Computed values

PtIrSi2 in Pmn21 / LDA / formation enthalpy -0.79 eV per atom
SnTaSe4, atomically thin sheet, in-plane strain: +2.4%, biaxial / revPBE / work function Φ 5.12 eV
GaIn2ScO6 in R3, -1% isotropic strain within the (0001) plane / LDA / hole effective mass (harmonic mean over directions) 3.031 m_0 / ΔE vs. the undeformed cell 2.570 meV atom⁻¹ / average in-plane stress (tensile positive) -3.671 GPa
ScY3Si6N8O6 in Cm / HSE06 / calculated minimum direct band gap 4.518 eV